Calculated properties

amorphous InGaZnO₄ (a-InGaZnO₄), O atom (bonded to 1 In and 2 Ga; 3.37 Å from the defect) at an O vacancy holding one H (charge -1; as H on metal; the missing O was bonded to 3 In and 1 Zn; nearest metals Zn at 1.6 Å, In at 1.9 Å, In at 2.4 Å, In at 2.4 Å and Ga at 3.5 Å) by r²SCAN (remark: such values missed their lab check; a learned potential made the glass; metals trap two of the electrons, and in HSE06 such forms are almost never as stable as charge +1) => quadrupole coupling C_Q of ¹⁷O 5.38 MHz, field-gradient asymmetry η 0.52